* trigonal divanadium carbide [P-3m1]: r2SCAN, harmonic lowest optical phonon at Γ (negative if imaginary) by r2SCAN 217 cm⁻¹, highest phonon at Γ without the LO shift by r2SCAN 684 cm⁻¹, lowest phonon among the waves that double the cell (negative if imaginary) by r2SCAN 97 cm⁻¹, most imaginary phonon (negative, or 0 if there is none) by r2SCAN 0 cm⁻¹, top of the phonon spectrum by r2SCAN 734 cm⁻¹, mean phonon frequency by r2SCAN 406 cm⁻¹
* Ni4Cu3Si [I4/mmm]: r2SCAN, harmonic lowest optical phonon at Γ (negative if imaginary) by r2SCAN 162 cm⁻¹, highest phonon at Γ without the LO shift by r2SCAN 327 cm⁻¹, lowest phonon among the waves that double the cell (negative if imaginary) by r2SCAN 65 cm⁻¹, most imaginary phonon (negative, or 0 if there is none) by r2SCAN 0 cm⁻¹, top of the phonon spectrum by r2SCAN 345 cm⁻¹, mean phonon frequency by r2SCAN 208 cm⁻¹
* Pd3Te4 [C2/m]: r2SCAN, harmonic lowest optical phonon at Γ (negative if imaginary) by r2SCAN 56 cm⁻¹, highest phonon at Γ without the LO shift by r2SCAN 164 cm⁻¹, lowest phonon among the waves that double the cell (negative if imaginary) by r2SCAN 32 cm⁻¹, most imaginary phonon (negative, or 0 if there is none) by r2SCAN 0 cm⁻¹, top of the phonon spectrum by r2SCAN 170 cm⁻¹, mean phonon frequency by r2SCAN 107 cm⁻¹
* tetragonal BaHfN2 [P4/nmm]: r2SCAN, harmonic lowest optical phonon at Γ (negative if imaginary) by r2SCAN 71 cm⁻¹, highest phonon at Γ without the LO shift by r2SCAN 717 cm⁻¹, lowest phonon among the waves that double the cell (negative if imaginary) by r2SCAN 35 cm⁻¹, most imaginary phonon (negative, or 0 if there is none) by r2SCAN 0 cm⁻¹, top of the phonon spectrum by r2SCAN 753 cm⁻¹, mean phonon frequency by r2SCAN 284 cm⁻¹
* orthorhombic Ag3TeSe4 [Cmmm]: r2SCAN+rVV10, harmonic lowest optical phonon at Γ (negative if imaginary) by r2SCAN 28 cm⁻¹, highest phonon at Γ without the LO shift by r2SCAN 172 cm⁻¹, lowest phonon among the waves that double the cell (negative if imaginary) by r2SCAN -63 cm⁻¹, most imaginary phonon (negative, or 0 if there is none) by r2SCAN -63 cm⁻¹, top of the phonon spectrum by r2SCAN 174 cm⁻¹
* cubic Lu3SnC [Pm-3m]: r2SCAN+rVV10, harmonic lowest optical phonon at Γ (negative if imaginary) by r2SCAN 105 cm⁻¹, highest phonon at Γ without the LO shift by r2SCAN 463 cm⁻¹, lowest phonon among the waves that double the cell (negative if imaginary) by r2SCAN 36 cm⁻¹, most imaginary phonon (negative, or 0 if there is none) by r2SCAN 0 cm⁻¹, top of the phonon spectrum by r2SCAN 558 cm⁻¹, mean phonon frequency by r2SCAN 186 cm⁻¹
* tetragonal La8Rh5Cu [I-4]: r2SCAN, harmonic lowest optical phonon at Γ (negative if imaginary) by r2SCAN 42 cm⁻¹, highest phonon at Γ without the LO shift by r2SCAN 140 cm⁻¹, lowest phonon among the waves that double the cell (negative if imaginary) by r2SCAN 28 cm⁻¹, most imaginary phonon (negative, or 0 if there is none) by r2SCAN 0 cm⁻¹, top of the phonon spectrum by r2SCAN 142 cm⁻¹, mean phonon frequency by r2SCAN 82 cm⁻¹
* Mg3CdS4 [Cmmm]: r2SCAN+rVV10, harmonic lowest optical phonon at Γ (negative if imaginary) by r2SCAN 91 cm⁻¹, highest phonon at Γ without the LO shift by r2SCAN 335 cm⁻¹, lowest phonon among the waves that double the cell (negative if imaginary) by r2SCAN 66 cm⁻¹, most imaginary phonon (negative, or 0 if there is none) by r2SCAN 0 cm⁻¹, top of the phonon spectrum by r2SCAN 388 cm⁻¹, mean phonon frequency by r2SCAN 206 cm⁻¹